Calculated properties

[HSE] Pd6AuIn8 (10-11) (R-3), 12.5 Å film: density of states within about 0.2 eV of the Fermi level = 0.394 states/eV per atom
[r²SCAN] Cs5CuBi2 (11-20) (R-3m), 6.4 Å film: computed band gap = 0.30 eV
[HSE] Rh3Ga4 (R-3m), neutral vacant rhodium site (Va_{Rh}) (14-fold site), 28-atom cell: density of states within about 0.4 eV of the Fermi level = 0.360 states/eV per atom
[r²SCAN] LaRhPdGa2 (I-4m2), substitutional silver on the palladium site (Ag_{Pd}), 1 in 5: density of states within about 0.4 eV of the Fermi level = 0.633 states/eV per atom
[GGA-PBEsol] V2Ru3Ir3 (P-6m2), neutral vacant ruthenium site (Va_{Ru}), 24-atom cell: density of states within about 0.4 eV of the Fermi level = 0.970 states/eV per atom
[LDA] rhombohedral bismuth ferrite (R3c), substitutional gold on the iron site (Au_{Fe}), 1 in 8 (remark: doubtful: it includes the strain energy of another functional's geometry): substitution energy = 3.73 eV
[GGA-PBEsol] Ti2MoAu (1 1 0) (Fm-3m), 11.1 Å film: density of states within about 0.2 eV of the Fermi level = 0.840 states/eV per atom
[GLLB-SC] HgZn2SSe2 (I-4m2): hole mass (harmonic mean over directions) = 0.212 m_e